r2SCAN meta-GGA run on ordered Ta0.5Nb0.5Al5 in P312, under biaxial strain of +2.25% in the (0001) plane, other dimensions fixed finished: E(ε) − E(0) = 12.20 meV atom⁻¹, mean in-plane stress σ∥ (positive = tensile) = 5.231 GPa
MACE-MPA-0 (machine-learned potential) run on Fe4LaSb12 in Im-3, (111) biaxial strain, ε = +2.25% finished: E(ε) − E(0) = 11.27 meV atom⁻¹, mean in-plane stress σ∥ (positive = tensile) = 3.400 GPa
GGA-PBEsol run on wurtzite gallium monophosphide, (10-10) biaxial strain, ε = +1% finished: E(ε) − E(0) = 2.075 meV atom⁻¹, mean in-plane stress σ∥ (positive = tensile) = 1.807 GPa
GGA-PBEsol run on AlO4ScZn in R3m, under biaxial strain of -3% in the (0001) plane, other dimensions fixed finished: E(ε) − E(0) = 28.71 meV atom⁻¹, mean in-plane stress σ∥ (positive = tensile) = -14.74 GPa
GGA-PBEsol run on wurtzite SiGe in P63mc, +2.4% uniaxial strain along [11-20], other dimensions held finished: E(ε) − E(0) = 5.938 meV atom⁻¹, applied uniaxial stress (σ > 0 for tension) = 3.768 GPa
MACE-MPA-0 (machine-learned potential) run on TiCu in P-6m2, -2.4% biaxial strain in the (0001) plane finished: E(ε) − E(0) = 12.14 meV atom⁻¹, mean in-plane stress σ∥ (positive = tensile) = -6.016 GPa
RPBE run on strontium magnesium niobate in P-3m1, uniaxial ε_[11-20] = +1%, ε⊥ = 0 (remark: doubtful: it includes the strain energy of another functional's geometry) finished: E(ε) − E(0) = -4.027 meV atom⁻¹
RPBE+D3 run on Al2NP in P3m1, (0001) biaxial strain, ε = +1% finished: E(ε) − E(0) = 1.907 meV atom⁻¹, mean in-plane stress σ∥ (positive = tensile) = 2.183 GPa
GGA-PBEsol run on Bi2O6SnZn in R3, +1.5% [11-20] uniaxial strain finished: E(ε) − E(0) = 0.683 meV atom⁻¹, applied uniaxial stress (σ > 0 for tension) = 1.233 GPa
GGA-PBE run on Cs2SnI6 in Fm-3m, -2.25% uniaxial strain along [111] finished: E(ε) − E(0) = 0.932 meV atom⁻¹, applied uniaxial stress (σ > 0 for tension) = -0.273 GPa
PET-OMat-S (machine-learned potential) run on CoNiRu2Si8 in Cm, -1% [001] uniaxial strain finished: E(ε) − E(0) = 0.628 meV atom⁻¹, applied uniaxial stress (σ > 0 for tension) = -1.494 GPa
PET-MAD-S 1.6+D3(BJ) (machine-learned potential) run on K2AgAlCl6 in Fm-3m, -0.8% biaxial strain in the (001) plane finished: E(ε) − E(0) = 0.685 meV atom⁻¹, mean in-plane stress σ∥ (positive = tensile) = -0.576 GPa